Hf2ZrMoC4 in C2/m; vdW-DF-C09 (remark: doubtful: it includes the strain energy of another functional's geometry); energy of formation: -0.8 eV per atom
PbTaSbO6 in F-43m, #216; GGA-PBE; energy of formation: -1.8 eV per atom